cerium-doped HfO2 in the polar Pca2_1 phase, Ce on 6.25% of cation sites, lattice-matched to the polar phase's (111) plane under +3% biaxial strain, own minimum-energy orientation, cation disorder from a single Hf30Ce2O64 SQS by HSE06 on r²SCAN+rVV10 geometries (remark: not checked against measurements) => relative energy with respect to the ferroelectric Pca2_1 film 0.0 meV per formula unit
Sc:ZrO2 in the antipolar Pbca phase, 6.25 cation% Sc, with compensating V_O on 1.56% of O sites, lattice-matched to the polar phase's (111) plane under 0% biaxial strain, own minimum-energy orientation, cation disorder from a single Zr30Sc2O63 SQS by r²SCAN (remark: not checked against measurements) => relative energy with respect to the ferroelectric Pca2_1 film -6.6 meV per formula unit
t-Hf0.5Zr0.5O2:Sc (P42/nmc) with 6.25% Sc on the cation sublattice and 1.56% charge-compensating V_O on the O sublattice, lattice-matched to the polar phase's (111) plane under -2% biaxial strain, own minimum-energy orientation, cation disorder from a single Hf15Zr15Sc2O63 SQS by GGA-PBEsol (remark: the same calculation in r2SCAN+rVV10 missed its lab check; the tetragonal cell is distorted, and is tetragonal only on average) => relative energy with respect to the ferroelectric Pca2_1 film 11.0 meV per formula unit
Sr:ZrO2 in the antipolar Pbca phase, 3.12 cation% Sr, with compensating V_O on 1.56% of O sites, lattice-matched to the polar phase's (001) plane under 0% biaxial strain, own minimum-energy orientation, cation disorder from a single Zr31SrO63 SQS by r²SCAN+rVV10 (remark: not checked against measurements) => relative energy with respect to the ferroelectric Pca2_1 film -12.0 meV per formula unit
Mg:HfO2 in the antipolar Pbca phase, 3.12 cation% Mg, with compensating V_O on 1.56% of O sites, lattice-matched to the polar phase's (111) plane under +1% biaxial strain, own minimum-energy orientation, cation disorder from a single Hf31MgO63 SQS by r²SCAN (remark: not checked against measurements) => relative energy with respect to the ferroelectric Pca2_1 film -6.2 meV per formula unit
antipolar orthorhombic (Pbca) ZrO2 with Mg on 3.12% of the cation sites and compensating vacancies on 1.56% of the O sites, clamped to the polar phase's (111) plane at -3% biaxial strain, in its own lowest orientation, one quasi-random Zr31MgO63 cell by r²SCAN+rVV10 (remark: not checked against measurements) => relative energy with respect to the ferroelectric Pca2_1 film -21.5 meV per formula unit
antipolar orthorhombic (Pbca) Hf0.5Zr0.5O2 with uncompensated vacancies on 1.56% of the O sites, clamped to the polar phase's (001) plane at -2% biaxial strain, in its own lowest orientation, one quasi-random Hf16Zr16O63 cell by GGA-PBEsol (remark: not checked against measurements) => relative energy with respect to the ferroelectric Pca2_1 film -43.0 meV per formula unit
ZrO2 with the monoclinic P21/c structure, Ba acceptors on 3.12% of the cation sublattice, O-site vacancies (1.56%) providing charge compensation, lattice-matched to the polar phase's (001) plane under +1% biaxial strain, own minimum-energy orientation, cation disorder from a single Zr31BaO63 SQS by LDA (remark: not checked against measurements) => relative energy with respect to the ferroelectric Pca2_1 film -26.7 meV per formula unit
P21/c ZrO2 with 6.25% of the cations replaced by Ce, lattice-matched to the polar phase's (111) plane under +3% biaxial strain, own minimum-energy orientation, cation disorder from a single Zr30Ce2O64 SQS by r²SCAN+rVV10 (remark: not checked against measurements) => relative energy with respect to the ferroelectric Pca2_1 film -37.2 meV per formula unit
HfO2 with the monoclinic P21/c structure, Ca acceptors on 3.12% of the cation sublattice, O-site vacancies (1.56%) providing charge compensation, lattice-matched to the polar phase's (001) plane under +3% biaxial strain, own minimum-energy orientation, cation disorder from a single Hf31CaO63 SQS by GGA-PBEsol (remark: not checked against measurements) => relative energy with respect to the ferroelectric Pca2_1 film -118.7 meV per formula unit
polar orthorhombic (Pca21) HfO2 with Ba on 3.12% of the cation sites and compensating vacancies on 1.56% of the O sites, clamped to the polar phase's (001) plane at -1% biaxial strain, in its own lowest orientation, one quasi-random Hf31BaO63 cell by r²SCAN (remark: not checked against measurements) => relative energy with respect to the ferroelectric Pca2_1 film 0.0 meV per formula unit
orthorhombic antipolar ZrO2 (space group No. 61, Pbca) containing titanium on 6.25% of its cation sites, lattice-matched to the polar phase's (001) plane under +1% biaxial strain, own minimum-energy orientation, cation disorder from a single Zr30Ti2O64 SQS by r²SCAN (remark: not checked against measurements) => relative energy with respect to the ferroelectric Pca2_1 film 0.1 meV per formula unit
antipolar orthorhombic (Pbca) Hf0.5Zr0.5O2, clamped to the polar phase's (111) plane at 0% biaxial strain, in its own lowest orientation, one quasi-random Hf16Zr16O64 cell by GGA-PBEsol (remark: not checked against measurements) => relative energy with respect to the ferroelectric Pca2_1 film -13.4 meV per formula unit
HfO2 with the monoclinic P21/c structure, Sc acceptors on 6.25% of the cation sublattice, O-site vacancies (1.56%) providing charge compensation, lattice-matched to the polar phase's (001) plane under -3% biaxial strain, own minimum-energy orientation, cation disorder from a single Hf30Sc2O63 SQS by r²SCAN+rVV10 (remark: not checked against measurements) => relative energy with respect to the ferroelectric Pca2_1 film -35.4 meV per formula unit
monoclinic (P21/c) ZrO2 with Ge on 6.25% of the cation sites, clamped to the polar phase's (001) plane at -3% biaxial strain, in its own lowest orientation, one quasi-random Zr30Ge2O64 cell by GGA-PBEsol (remark: not checked against measurements) => relative energy with respect to the ferroelectric Pca2_1 film -53.5 meV per formula unit
m-HfO2 (P21/c), epitaxial constraint: polar phase (001), biaxial strain 0%, orientation chosen by lowest energy for this phase by RPA@r²SCAN on r²SCAN+rVV10 geometries (remark: not checked against measurements) => relative energy with respect to the ferroelectric Pca2_1 film -38.0 meV per formula unit